K₂CdZnP₂ (P6̄m2) by GGA-PBEsol (remark: doubtful: the gap is so narrow that the bands may be inverted) -> harmonic average of the effective mass of holes over crystal directions 0.128 m₀
MgZnS₁₀ (C2/m), at the lattice parameters of MgCdS₁₀ by PBE+D3(BJ) (remark: doubtful) -> harmonic average of the effective mass of holes over crystal directions 0.617 m₀
Ti₂Pt₂GeSi (R3m), -0.8% isotropic strain within the (0001) plane by GGA-PBE -> harmonic average of the effective mass of holes over crystal directions 0.696 m₀, energy relative to the unstrained structure 2.379 meV/atom, average in-plane normal stress (+ tensile, − compressive) -2.412 GPa
Mg₃PbF₈ (Pm3̄m) by LDA (VWN) -> harmonic average of the effective mass of holes over crystal directions 2.113 m₀
Mg₃S₂Se (Cm) by vdW-DF2 (remark: doubtful) -> harmonic average of the effective mass of holes over crystal directions 0.787 m₀
YSc₃GaN₅ (Cm), at the lattice parameters of YSc₃InN₅ by GGA-PBEsol -> harmonic average of the effective mass of holes over crystal directions 0.488 m₀
GaAl₂AsSb₂ (Imm2) by PW91 -> harmonic average of the effective mass of holes over crystal directions 0.121 m₀
Ba3ZrTi2O9 (Pmm2), at 1.5 GPa by r2SCAN meta-GGA (remark: doubtful) -> harmonic average of the effective mass of holes over crystal directions 1.335 m₀
rock-salt SrSe (Fm-3m), +2.4% uniaxial strain along [001], other dimensions held by GGA-PBEsol -> harmonic average of the effective mass of holes over crystal directions 0.408 m₀, energy relative to the unstrained structure 4.993 meV/atom, uniaxial stress σ (positive in tension) 2.196 GPa
CdZnSe₂ (P4̄m2) by PBE+D4+SOC -> harmonic average of the effective mass of holes over crystal directions 0.163 m₀
LaYAl₂O₆ (Imm2) by GGA-PBEsol (remark: doubtful) -> harmonic average of the effective mass of holes over crystal directions 0.999 m₀
TiF2Cl2 (Cmmm), +1% biaxial strain in the (010) plane, other dimensions held by r2SCAN meta-GGA (remark: doubtful) -> harmonic average of the effective mass of holes over crystal directions 1.546 m₀
In₄BP₅ (Cm) by r2SCAN meta-GGA -> harmonic average of the effective mass of holes over crystal directions 0.171 m₀
BaPbHf2O6 (P4/mmm) by GGA-PBE (remark: doubtful) -> harmonic average of the effective mass of holes over crystal directions 1.587 m₀
GeSb2STe3, sheet, +3% uniaxial strain in its plane, at right angles to a shortest lattice vector, other dimensions held by GLLB-SC (remark: doubtful: the k-points may have missed a band edge, or a crossing of bands) -> harmonic average of the effective mass of holes over crystal directions 0.357 m₀
HgMg7Te8 (Pm) by RPBE -> harmonic average of the effective mass of holes over crystal directions 0.453 m₀
Zn6GaAl3O12 (Cm) by GGA-PBEsol -> harmonic average of the effective mass of holes over crystal directions 1.175 m₀
MgI₂ (magnesium diiodide), nanosheet by r2SCAN meta-GGA -> harmonic average of the effective mass of holes over crystal directions 0.641 m₀
Al4PAs3 (Pmm2), -1.6% biaxial strain in the (001) plane by PBEsol+D3(BJ) (remark: doubtful) -> harmonic average of the effective mass of holes over crystal directions 0.418 m₀
Zn₅S₂Se₃ (I4̄m2), +1% isotropic strain within the (100) plane by GGA-PBE -> harmonic average of the effective mass of holes over crystal directions 0.272 m₀, energy relative to the unstrained structure 1.448 meV/atom, average in-plane normal stress (+ tensile, − compressive) 1.169 GPa
Sb₂Se₃ (antimony(III) selenide) (Pnma) by PBE+D3(BJ) -> harmonic average of the effective mass of holes over crystal directions 0.416 m₀
Y₂ScInN₄ (R3m) by WC -> harmonic average of the effective mass of holes over crystal directions 0.423 m₀
AlInN2 (Cm), -0.75% biaxial strain in the (001) plane by r2SCAN meta-GGA -> harmonic average of the effective mass of holes over crystal directions 0.467 m₀
Au₂O₃ (digold trioxide) (Fdd2) by GLLB-SC (remark: doubtful) -> harmonic average of the effective mass of holes over crystal directions 1.674 m₀